individual iridium atom adsorbed on the (110) surface of tantalum under an equibiaxial compressive strain of 3% by r2SCAN+rVV10 => distance to the nearest Ta atom (at the easiest hop's saddle) 2.40 Å, height above the clean surface's outermost atom (at the easiest hop's saddle) 1.81 Å, Bader charge (at the easiest hop's saddle) -1.13 e, magnitude of its Hirshfeld spin moment (at the easiest hop's saddle) 0.00 μB